{"compound": "Ag6S6Te", "space_group": "R-3m", "method": "HISS", "calculated VBM–CBM gap [eV]": 0.00}
{"compound": "In2SrCl2Br2", "space_group": "C2/m", "method": "M08-HX", "calculated Eg^dir [eV]": 5.169}
{"compound": "ordered W0.5Mo0.5Rh", "space_group": "Cmmm", "method": "MS2", "enthalpy of formation [eV per atom]": -0.19}
{"compound": "ordered CaMg0.5Cd0.5O2", "space_group": "Cmmm", "method": "r²SCAN", "enthalpy of formation [eV per atom]": -2.60}
{"compound": "AgF6K", "space_group": "R-3m", "method": "PET-MAD-S 1.6+D3(BJ) (machine-learned potential)", "bulk modulus B [GPa]": 26}
{"compound": "BaZnO2 (barium zincate)", "space_group": "Cmcm", "system": "+2% biaxial strain in the (010) plane, other dimensions held", "method": "r²SCAN", "calculated VBM–CBM gap [eV]": 2.66}
{"compound": "Ta2MoCu6Al3", "space_group": "Cmmm", "method": "r²SCAN", "calculated density [g/cm^3]": 9.423, "mean nearest-neighbor separation [Å]": 2.552, "unit-cell edge length a [Å]": 3.984, "b [Å]": 11.94, "c-axis length [Å]": 6.817, "average distance d_avg from Ta to the 12 nearest atoms [Å]": 2.769}
{"compound": "CoScZnZr", "space_group": "P4mm", "method": "PBEsol", "magnetization M [Bohr magnetons per atom]": 0.11}
{"compound": "CsAlTe2", "space_group": "C2/c", "method": "GAM", "remark": "doubtful: it includes the strain energy of another functional's geometry", "enthalpy of formation [eV per atom]": -0.50}
{"compound": "IrCu2Al", "space_group": "F-43m", "method": "HSE12s", "elastic modulus C44 [GPa]": 107.0, "polycrystalline Poisson's ratio ν (Hill average)": 0.410}
{"compound": "ordered Cs0.75K0.25HO", "space_group": "P1", "method": "PBEsol", "V/N [A^3/atom]": 16.7}
{"compound": "AgCaSi2Zn", "space_group": "I-4m2", "system": "+3% biaxial strain in the (001) plane, other dimensions held", "method": "WC", "DOS near EF (about ±0.2 eV) [states/eV per atom]": 0.227}
{"compound": "AuInScZn", "space_group": "F-43m", "method": "PET-OMAD-S (machine-learned potential)", "V/N [A^3/atom]": 18.1}
{"compound": "Mg3S2Se", "space_group": "R3m", "method": "r²SCAN", "remark": "without LO-TO splitting", "highest phonon wavenumber at q = 0 (without LO–TO splitting) [1/cm]": 372}
{"compound": "ZnBiAsSe", "space_group": "R3m", "method": "r²SCAN", "remark": "doubtful", "effective mass of electrons [m0]": 0.15}
{"compound": "At3Ca5P3Sr", "space_group": "Cm", "system": "at 1.5 GPa", "method": "DD-r²SCANH", "calculated VBM–CBM gap [eV]": 2.88}
{"compound": "Ca2CoLa4Ni3", "space_group": "Cm", "method": "HSE06", "V/N [A^3/atom]": 26.7}
{"compound": "BaNiO4Sr2", "space_group": "C2/c", "system": "at 5 GPa", "method": "PBEsol", "remark": "without LO-TO splitting", "highest phonon wavenumber at q = 0 (without LO–TO splitting) [1/cm]": 645}
{"compound": "GeMoP3Ta3", "space_group": "Amm2", "method": "WC", "remark": "doubtful: it includes the strain energy of another functional's geometry", "enthalpy of formation [eV per atom]": -0.73}
{"compound": "Sc2AlGaN4", "space_group": "C2/m", "system": "+1.2% biaxial strain in the (001) plane", "method": "r²SCAN", "frequency of the lowest Γ-point optical mode (negative values denote imaginary frequencies) [1/cm]": 125.6, "ε∞ (isotropic average)": 7.587, "orientationally averaged refractive index in the long-wavelength limit": 2.754}
{"compound": "AsLaZn", "space_group": "P3m1", "method": "PBEsol", "c-axis resistivity–mean free path product [10⁻¹⁶ Ω m²]": 151.3, "polycrystalline Poisson's ratio ν (Hill average)": 0.235, "polycrystalline P-wave velocity [km/s]": 4.247, "aggregate shear-wave velocity VS [km/s]": 2.498, "θD from the mean sound velocity [K]": 294.1, "average electron speed at the Fermi level [10⁵ m/s]": 4.062}
{"compound": "As3Ga3In3PSb2", "space_group": "Cm", "method": "r²SCAN", "highest zone-center phonon frequency of the computed cell [1/cm]": 327.8, "energy of mixing ΔE_mix (reference states: In3Ga3Sb2P4 and In3Ga3Sb2As4, both in space group Cm) [meV/atom]": 4.796}
{"compound": "InLaN3Sc", "space_group": "Imm2", "method": "mBEEF", "calculated Eg^dir [eV]": 0.944}
{"compound": "Cu2Ni", "space_group": "P-3m1", "method": "r²SCAN+rVV10", "enthalpy of formation [eV per atom]": 0.02}